Computed values

Compound	Space group	Case	Method	Remark	Result
CrI$_{3}$	#148	2D sheet, 2-layer stack	HSE06+D3(BJ)	-	total magnetic moment per atom 0.75 μB per atom
K$_{2}$PbSn$_{2}$Se$_{4}$	#12	Sb$_{\mathrm{Sn}}$, 1 out of 12	HSE	-	theoretical largest eigenvalue gap in the neighborhood of the Fermi level 0.713 eV; theoretical E$_{LUMO}$ − E$_{HOMO}$ 0.000 eV
BaCoGa4	Pmma	neutral Ga-on-Co antisite, 24-atom cell, from the pure elements	SevenNet-0 (machine-learned potential)	-	formation energy E$_{f}$ 0.44 eV
K2PdH3Br	Amm2	-	GGA-PBEsol	-	V/N 18.3 Å³/atom
Sc3Pd4Ag	R-3m	Ni substituting for Pd (next to 3 Ag, 6 Pd and 5 Sc), 1 in 16	r²SCAN	-	electronic density of states near the Fermi level (within about 0.4 eV) 0.567 states/eV per atom
V$_{3}$SiC	#63	P$_{\mathrm{C}}$, 1 out of 6	rev-vdW-DF2	doubtful: it includes the strain energy of another functional's geometry	substitution energy 1.68 eV
L12 Ni$_{3}$Fe	-	Ta$_{\mathrm{Ni}}$, 1 out of 24	HSE	doubtful	total magnetization of the cell 42.27 μB
YVO$_{4}$	#63	-	r²SCAN	-	lattice constant a 5.781 Å; b-axis length 8.640 Å; cell parameter along the c axis 7.165 Å